Compound & System & Method & Remark & Result \\
\hline
GaSb (F-43m) with Ge on 3.12% of the Ga sites (5.5×10²⁰ cm⁻³) & periodic array of neutral dopants, at the undoped r2SCAN+rVV10 lattice, no spin-orbit coupling & LAK on r²SCAN geometries & the same calculation in HSE06 missed its lab check; the sampled k-points may miss some valleys & increase in the optical gap ΔE$_g$,opt (undoped host, equal electron density in jellium) 0.494 eV; optical effective mass for the same electron doping modelled by a uniform neutralising background instead of dopants 0.178 m_0; Drude plasma frequency of the pristine host with the same electron concentration and a uniform compensating background 2.06 eV \\
ZnO (space group P63mc) doped with 2.6×10²¹ cm⁻³ Bi (6.25% of the Zn sublattice) & periodic array of neutral dopants, at the undoped r2SCAN lattice, no spin-orbit coupling & TASK on r²SCAN geometries & the same calculation in HSE06 missed its lab check & Burstein–Moss shift ΔE$_{BM}$ (undoped host, rigid bands, same electron concentration) 1.948 eV; optical effective mass m*$_{opt}$ from rigidly filling the undoped host's conduction band with as many electrons 0.559 m_0; unscreened free-carrier plasma energy from rigid filling of the undoped host's conduction bands to the same electron concentration 2.55 eV \\
Cl-doped wurtzite CdS (P6₃mc) with 6.25% of the S sites replaced by Cl (1.2×10²¹ cm⁻³) & periodic array of neutral dopants, at the undoped r2SCAN+rVV10 lattice, no spin-orbit coupling & TASK on r²SCAN geometries & the same calculation in HSE06 missed its lab check & Burstein–Moss shift ΔE$_{BM}$ (undoped host, rigid bands, same electron concentration) 1.312 eV; optical effective mass m*$_{opt}$ from rigidly filling the undoped host's conduction band with as many electrons 0.530 m_0; unscreened free-carrier plasma energy from rigid filling of the undoped host's conduction bands to the same electron concentration 1.80 eV \\
GaAlAs$_2$:Mg (P-4m2, [Mg] = 3.4×10²⁰ cm⁻³, 3.12% of Al sites) & ordered alloy, periodic array of neutral dopants, at the undoped r2SCAN lattice, no spin-orbit coupling & DFT-r2SCAN & the same calculation in HSE06 missed its lab check & upward shift of the absorption onset energy 0.130 eV; hole Drude effective mass 0.496 m_0; bare plasma energy 0.975 eV \\
GaAlAs$_2$:Zn (P-4m2, [Zn] = 3.4×10²⁰ cm⁻³, 3.12% of Ga sites) & ordered alloy, periodic array of neutral dopants, at the undoped r2SCAN lattice, no spin-orbit coupling & LAK on r²SCAN geometries & the same calculation in HSE06 missed its lab check & upward shift of the absorption onset energy 0.124 eV; hole Drude effective mass 0.502 m_0; bare plasma energy 0.969 eV \\
F-43m InSb host with zinc incorporated at 6.25% of the indium lattice positions (9.0×10²⁰ cm⁻³) & periodic array of neutral dopants, at the undoped r2SCAN+rVV10 lattice, no spin-orbit coupling & DFT-r2SCAN & the same calculation in HSE06 missed its lab check & upward shift of the absorption onset energy 0.613 eV; hole Drude effective mass 0.402 m_0; bare plasma energy 1.76 eV \\
GaAlAs$_2$:Si (P-4m2, [Si] = 6.8×10²⁰ cm⁻³, 6.25% of Ga sites) & ordered alloy, periodic array of neutral dopants, at the undoped r2SCAN lattice, no spin-orbit coupling & HSE06 on r²SCAN geometries & this method missed its lab check & Burstein–Moss shift ΔE$_{BM}$ (undoped host, rigid bands, same electron concentration) 0.358 eV; optical effective mass m*$_{opt}$ from rigidly filling the undoped host's conduction band with as many electrons 0.325 m_0; unscreened free-carrier plasma energy from rigid filling of the undoped host's conduction bands to the same electron concentration 1.70 eV \\
Cl-doped ZnSe (F-43m, 6.25% of Se sites substituted, 1.4×10²¹ cm⁻³) & periodic array of neutral dopants, at the undoped r2SCAN lattice, no spin-orbit coupling & DFT-r2SCAN & the same calculation in HSE06 missed its lab check; the sampled k-points may miss some valleys & increase in the optical gap ΔE$_g$,opt (undoped host, equal electron density in jellium) 1.451 eV; optical effective mass for the same electron doping modelled by a uniform neutralising background instead of dopants 0.407 m_0; Drude plasma frequency of the pristine host with the same electron concentration and a uniform compensating background 2.16 eV \\
InSb (F-43m) with C on 6.25% of the Sb sites (9.0×10²⁰ cm⁻³) & periodic array of neutral dopants, at the undoped r2SCAN+rVV10 lattice, no spin-orbit coupling & HSE06 on r²SCAN geometries & this method missed its lab check; the doped cell's gap is inverted & upward shift of the absorption onset energy 0.198 eV \\
Ia-3 In$_2$O$_3$ with 9.5×10²⁰ Re atoms/cm³ occupying 3.12% of the In positions & periodic array of neutral dopants, site beside 6 O, at the undoped r2SCAN lattice, site symmetry -3, no spin-orbit coupling & LAK on r²SCAN geometries & the same calculation in HSE06 missed its lab check & Burstein–Moss shift ΔE$_{BM}$ (undoped host, rigid bands, same electron concentration) 1.184 eV; optical effective mass m*$_{opt}$ from rigidly filling the undoped host's conduction band with as many electrons 0.392 m_0; unscreened free-carrier plasma energy from rigid filling of the undoped host's conduction bands to the same electron concentration 1.83 eV \\
GaSb (F-43m) with Si on 6.25% of the Ga sites (1.1×10²¹ cm⁻³) & periodic array of neutral dopants, at the undoped r2SCAN+rVV10 lattice, no spin-orbit coupling & LAK on r²SCAN geometries & the same calculation in HSE06 missed its lab check & Burstein–Moss shift ΔE$_{BM}$ (undoped host, rigid bands, same electron concentration) 0.619 eV; optical effective mass m*$_{opt}$ from rigidly filling the undoped host's conduction band with as many electrons 0.212 m_0; unscreened free-carrier plasma energy from rigid filling of the undoped host's conduction bands to the same electron concentration 2.68 eV \\
InN:S (P6₃mc) with [S] = 8.9×10²⁰ cm⁻³ (2.78% of N sites) & periodic array of neutral dopants, at the undoped r2SCAN lattice, no spin-orbit coupling & DFT-r2SCAN & the same calculation in HSE06 missed its lab check & increase in the optical gap ΔE$_g$,opt (undoped host, equal electron density in jellium) 1.728 eV; optical effective mass for the same electron doping modelled by a uniform neutralising background instead of dopants 0.427 m_0; Drude plasma frequency of the pristine host with the same electron concentration and a uniform compensating background 1.70 eV \\
F-43m GaSb host with germanium incorporated at 1.56% of the gallium lattice positions (2.7×10²⁰ cm⁻³) & periodic array of neutral dopants, at the undoped r2SCAN+rVV10 lattice, no spin-orbit coupling & LAK on r²SCAN geometries & the same calculation in HSE06 missed its lab check & Burstein–Moss shift ΔE$_{BM}$ (undoped host, rigid bands, same electron concentration) 0.387 eV; optical effective mass m*$_{opt}$ from rigidly filling the undoped host's conduction band with as many electrons 0.162 m_0; unscreened free-carrier plasma energy from rigid filling of the undoped host's conduction bands to the same electron concentration 1.53 eV \\
F-43m ZnSe host with aluminum incorporated at 3.12% of the zinc lattice positions (6.9×10²⁰ cm⁻³) & periodic array of neutral dopants, at the undoped r2SCAN lattice, no spin-orbit coupling & LAK on r²SCAN geometries & the same calculation in HSE06 missed its lab check & Burstein–Moss shift ΔE$_{BM}$ (undoped host, rigid bands, same electron concentration) 1.198 eV; optical effective mass m*$_{opt}$ from rigidly filling the undoped host's conduction band with as many electrons 0.399 m_0; unscreened free-carrier plasma energy from rigid filling of the undoped host's conduction bands to the same electron concentration 1.54 eV \\
F-43m InSb host with beryllium incorporated at 1.56% of the indium lattice positions (2.3×10²⁰ cm⁻³) & periodic array of neutral dopants, at the undoped r2SCAN+rVV10 lattice, no spin-orbit coupling & LAK on r²SCAN geometries & the same calculation in HSE06 missed its lab check & Burstein–Moss shift of the undoped host at the same hole concentration in the rigid-band approximation 0.270 eV; optical mass m$_{opt}$ of the pristine host in the rigid-band approximation (RBA) at equivalent hole doping 0.371 m_0; unscreened Drude plasma frequency of the pure host with equivalent rigid-band hole doping 0.916 eV \\
rhombohedral InGaZnO$_4$ (R3m) with Ce substituting for 11.1% of the Zn (1.4×10²¹ dopants per cm³) & crystal with Ga and Zn in separate layers, periodic array of neutral dopants, at the undoped r2SCAN lattice, no spin-orbit coupling & LAK on r²SCAN geometries & the same calculation in HSE06 missed its lab check & Burstein–Moss shift ΔE$_{BM}$ (undoped host, rigid bands, same electron concentration) 1.323 eV; optical effective mass m*$_{opt}$ from rigidly filling the undoped host's conduction band with as many electrons 0.466 m_0; unscreened free-carrier plasma energy from rigid filling of the undoped host's conduction bands to the same electron concentration 2.01 eV \\
F-43m CdTe host with iodine incorporated at 6.25% of the tellurium lattice positions (9.0×10²⁰ cm⁻³) & periodic array of neutral dopants, at the undoped r2SCAN+rVV10 lattice, no spin-orbit coupling & TASK on r²SCAN geometries & the same calculation in HSE06 missed its lab check; the sampled k-points may miss some valleys & increase in the optical gap ΔE$_g$,opt (undoped host, equal electron density in jellium) 1.104 eV; optical effective mass for the same electron doping modelled by a uniform neutralising background instead of dopants 0.416 m_0; Drude plasma frequency of the pristine host with the same electron concentration and a uniform compensating background 1.73 eV \\